Computed values

InGaPAs (space group P3m1); PET-OMAD-S (machine-learned potential) (remark: without LO-TO splitting); top zone-centre optical mode: 311 cm-1
TaSiGe (space group F222); DFT (r2SCAN); N(E) within ~0.2 eV of E$_F$: 0.240 states/eV per atom
OsTcO$_6$ (space group P4/mmm); DFT-PBEsol; N(E) within ~0.2 eV of E$_F$: 0.296 states/eV per atom
Nb$_2$MnB$_2$ (space group P4/mbm), ↑↓↑↓ spin stacking of (100) planes; DFT-PBEsol; D$_{calc}$: 7.902 g/cc; average nearest-neighbor distance: 2.153 Å
magnetite (Fe$_3$O$_4$); DFT-PBEsol; enthalpy of formation: -1.26 eV per atom; vs lab value: formation enthalpy = -1120.5 kJ/mol, or -1.659 eV/atom (cubic, 298 K)
GaIn$_2$BN$_4$ (space group Cm), at 6 GPa; DFT (LDA); calculated minimum direct band gap: 0.457 eV
HfZrS2Se2, sheet; DFT-PBE; E$_{vac}$ − E$_{CBM}$: 5.26 eV
TaWS$_2$Se$_2$, two-dimensional structure, +0.5% in-plane biaxial strain; DFT-PBE; N(E) within ~0.2 eV of E$_F$: 0.473 states/eV per atom
Al3As2Sb (space group P3m1), +1.5% uniaxial strain along [1-100], other dimensions held; PBE0@PBE; calculated minimum direct band gap: 1.588 eV
PdCuAl$_4$ (space group P4/mmm); SCAN; N(E) within ~0.2 eV of E$_F$: 0.323 states/eV per atom
GeSnCSe (space group R3m), at 2 GPa; DFT (r2SCAN); D$_{calc}$: 6.225 g/cc; average nearest-neighbor distance: 2.143 Å; ⟨d$_{NN}$⟩ (Ge site, 3-fold coordination): 1.942 Å
Al6NP2As3 (space group P3m1); DFT (r2SCAN); lattice parameter a: 3.827 Å; length of lattice vector c: 18.75 Å; D$_{calc}$: 3.230 g/cc; average nearest-neighbor distance: 2.278 Å